Computed values

HSE06 run on BaSrHfS4 (Cmmm), (001) in-plane biaxial strain of -0.5% (remark: doubtful) finished: electron effective mass = 0.27 m_0
PBEsol run on scheelite-type LuVO4 (I41/a) finished: electron effective mass = 2.07 m_0
LDA run on HfRuBr6 (P-31m) finished: electron effective mass = 1.13 m_0
vdW-DF3-opt1 run on SrS3 (Aea2), (001) in-plane biaxial strain of +2.4% (remark: doubtful: the result may have an error that comes from the set-up or the analysis) finished: electron effective mass = 0.82 m_0
HSE06+D3 run on HgInTeI (P3m1), +1.6% biaxial strain in the (0001) plane finished: electron effective mass = 0.14 m_0
rVV10 run on C6BrCl2N3O6 (C2), under 1.5 GPa (remark: doubtful) finished: electron effective mass = 5.62 m_0
r2SCAN run on HfTi2SiC4 (P3m1) finished: electron effective mass = 0.68 m_0
PBEsol run on CsNaPdSe2 (Imm2) finished: electron effective mass = 0.60 m_0
rVV10 run on C10H8Cl2CuI2N2 (P-1), +1% [100] uniaxial strain (remark: doubtful) finished: electron effective mass = 3.81 m_0
r2SCAN+rVV10 run on C16H11IO (P1) (remark: doubtful) finished: electron effective mass = 4.57 m_0
AM05 run on Mg3ZnAl2P2N8 (P1) finished: electron effective mass = 0.38 m_0
r2SCAN run on PbMg4S3Se2 (I4mm) finished: electron effective mass = 0.36 m_0